formula	system	method	remark	effective number of nearest neighbors around Sr	maximum Sr displacement from the ideal position [angstrom]	average Hf bond length [angstrom]	smallest nearest-neighbor distance around Hf [angstrom]	effective number of nearest neighbors around Hf	maximum Hf displacement from the ideal position [angstrom]
perovskite BaTiO₃ with 6 Ba replaced by Sr and 6 Ti by Hf in a supercell of 8 formula units	one SQS, stress-free, space group Cc	r²SCAN+rVV10	not checked against measurements	9.7	0.15	2.072	2.042	6	0.04